Computed values

HSE06 predicts that a Ca(Pd) center in L12 FePd3 (1 out of 24) (remark: doubtful: it includes the strain energy of another functional's geometry) has a substitutional energy of 0.07 eV.
r2SCAN+SOC predicts that Pt5AlSi (P4/mmm) has a density of states within about 0.4 eV of the Fermi energy of 0.428 states/eV per atom.
SevenNet-0 (machine-learned potential) gives In2SiO5 (P-1, triclinic) a Voigt–Reuss–Hill shear modulus of 53.36 GPa, an E_VRH of 138.8 GPa and a Poisson's ratio (Hill) of 0.301.
r2SCAN gives WTi3Mo2C6 (C2/m, monoclinic) an E_f of -0.58 eV atom⁻¹.
r2SCAN gives an Ag(Pd) center (site 2 of 3) in PtPd5 (P-6m2, hexagonal) (1 out of 45) a substitutional energy of -0.10 eV.
LDA predicts that Te substituting for S (next to 2 Cd and 2 Zn) in Cd3Zn3S2Se4 (Pm) (1 in 4) (remark: doubtful: it includes the strain energy of another functional's geometry) has a substitutional energy of 1.16 eV.
HSE06 predicts that an In(Ga) center in Ca3GaO (Pm-3m, cubic) (1 out of 8) has a density of states within about 0.4 eV of the Fermi energy of 0.412 states/eV per atom.
HSE06 predicts that Zr3Ag3S8 (R-3m) has a density of states within about 0.4 eV of the Fermi energy of 0.249 states/eV per atom.
HSE06 gives I substituting for Cl (site 5 of 6) in FrBrCl3 (P1) (1 in 18) a calculated widest band gap in the vicinity of the Fermi level of 3.500 eV and a calculated HOMO-LUMO gap of 3.500 eV.
r2SCAN predicts that Sr substituting for Ca (20-fold site) in Ca3Pd2Au7 (C2/m) (1 in 9) has an a of 9.612 Å, a b-axis length of 5.549 Å, a c-axis lattice parameter of 9.723 Å, a mean dopant-site bond length (CN = 20) of 3.521 Å and a change in average atomic volume of 0.496 %.
SevenNet-0 (machine-learned potential) gives Fe3Pt4Ni4 (Immm, orthorhombic) (remark: doubtful: it relaxed to a cell whose proportions differ from the given one's by over 8%) a Voigt–Reuss–Hill shear modulus of 38.10 GPa, an E_VRH of 105.8 GPa, a Poisson's ratio (Hill) of 0.389, a longitudinal wave speed cL in a polycrystal of 3.920 km s⁻¹, a transverse wave speed cT in a polycrystalline solid of 1.671 km s⁻¹ and a θD^el of 238.6 K.
LDA predicts that Cr23C6 (Fm-3m, cubic) has a density of states within about 0.4 eV of the Fermi energy of 0.812 states/eV per atom.